Calculated properties

As$_2$Mg$_6$Mn in P$\bar{6}$2m, #189, P$\bar{6}$2m ordering, 50% unlike pairs | HSE | density of states N(E) averaged over approximately E$_F$ ± 0.4 eV 0.243 states/eV per atom | spin polarization near the Fermi level -65.58 % | largest on-site spin moment 4.242 μB
BaO$_6$RuTi in P$\bar{3}$1m, #162, P = 4.5 GPa | GGA-PBEsol | density of states N(E) averaged over approximately E$_F$ ± 0.4 eV 0.698 states/eV per atom
CoNi$_2$RuSi$_8$ in R$\bar{3}$m, #166, uniaxial [1$\bar{1}$00] strain of -1% | HSE | density of states N(E) averaged over approximately E$_F$ ± 0.4 eV 0.209 states/eV per atom
AuCuRu$_4$Sc$_6$ in I4/mmm, #139 | GGA-PBEsol | density of states N(E) averaged over approximately E$_F$ ± 0.4 eV 0.492 states/eV per atom
VSn4Se10 in P-3m1 | BEEF-vdW | density of states N(E) averaged over approximately E$_F$ ± 0.4 eV 0.306 states/eV per atom | spin polarization near the Fermi level 57.90 % | largest on-site spin moment 1.655 μB
AgAlPdZn in F$\bar{4}$3m, #216 | r²SCAN | density of states N(E) averaged over approximately E$_F$ ± 0.4 eV 0.264 states/eV per atom
Ta5VRhNi in P1 | HISS | density of states N(E) averaged over approximately E$_F$ ± 0.4 eV 0.549 states/eV per atom
Fe$_3$NiPd$_2$ in Imma, #74, ε$_{biax}$ = +0.8% in the (001) plane | r²SCAN | density of states N(E) averaged over approximately E$_F$ ± 0.4 eV 0.629 states/eV per atom | spin polarization near the Fermi level -58.66 % | largest on-site spin moment 3.214 μB | strain energy 0.973 meV atom⁻¹ | average in-plane normal stress (+ tensile, − compressive) 1.479 GPa